First-principles data

formula, method, remark, result
Ti(CH3CH(CH2)CH3)I3 adsorbed on Al-terminated γ-TiAl(110), RPBE//rev-vdW-DF2, the same calculation in rev-vdW-DF2 missed its lab check, "formation energy (reference phases: Ti(s), CH4(g), HI(g), H2(g)) -0.79 eV"
adsorbed CCHCCHC on Co(0001), rev-vdW-DF2, this method missed its lab check, energy of formation from CH4(g) and H2(g) 6.14 eV